Simulation summary

compound  system  theory  remark  ionization energy [eV]
MoWS4  2D slab, both in-plane lattice constants changed by +2.25%  HSEsol  -  6.23
In4SSe5  2D slab  r2SCAN meta-GGA  -  6.49
Sb4Se3Te3  2D slab, both in-plane lattice constants changed by +4.5%  r2SCAN meta-GGA  doubtful  5.36
molybdenum(IV) selenide  2D slab, both in-plane lattice constants changed by -1%  RPBE  -  5.19
hafnium(IV) oxide  2D slab  HSE03  -  8.86
germanium(II) sulfide  2D slab  TPSS  -  4.53
Pb2MgO3  2D slab, lattice parameters set to MgSn2O3 values  DFT-LDA  -  4.92
TiZrHfSe6  2D slab, both in-plane lattice constants changed by +2.4%  vdW-DF-cx  -  5.71
MoNb2S5Se  2D slab  GGA-PBE  doubtful  5.88
InBiTe3  2D slab  rSCAN  doubtful  4.64
platinum(IV) selenide  2D slab, uniaxial strain of +1% in the sheet plane, transverse to the shortest primitive vector  r2SCAN meta-GGA  -  5.94
AlIn4GaTe6  sheet  HSE06@PBE  doubtful  5.71